Task: estimate the optB88-vdW result for Ba2Sr2HfNbTi2O12 (P-4m2) (remark: doubtful: it includes the strain energy of another functional's geometry).
Answer: mixing enthalpy with respect to P4/nmm BaSrHfTiO6 and P4/nmm BaSrNbTiO6 1.280 meV/atom